Computed values

r2SCAN gives wurtz-stannite Cu$_2$MgSiSe$_4$ (temperature: 600, carriers: holes, doping: 19) an AMSET-calculated p-type mobility at 600 K along the axis with the second-highest mobility of 5 cm2/V·s, a Fröhlich scattering fraction for holes in the impurity-free crystal at 600 K of 97 %, a polar optical phonon scattering rate of holes in the pure crystal at 600 K of 131.6 per ps, a hole mobility at p = 10¹⁹ cm⁻³ and 600 K (AMSET) of 7 cm2/V·s, a σ (p = 10¹⁹ cm⁻³, 600 K, AMSET) of 12 S/cm and a peak thermoelectric power factor (PF) for holes along the most favorable axis calculated with AMSET at 600 K of 14.4 μW/(cm K²).
r2SCAN predicts that Cu$_2$SiS$_3$ in Cmc2$_1$ (temperature: 600, carriers: holes, doping: 19) has an AMSET-calculated p-type mobility at 600 K along the axis with the second-highest mobility of 28 cm2/V·s, a Fröhlich scattering fraction for holes in the impurity-free crystal at 600 K of 94 %, a polar optical phonon scattering rate of holes in the pure crystal at 600 K of 57.0 per ps, a hole mobility at p = 10¹⁹ cm⁻³ and 600 K (AMSET) of 18 cm2/V·s, a σ (p = 10¹⁹ cm⁻³, 600 K, AMSET) of 29 S/cm and a peak thermoelectric power factor (PF) for holes along the most favorable axis calculated with AMSET at 600 K of 19.9 μW/(cm K²).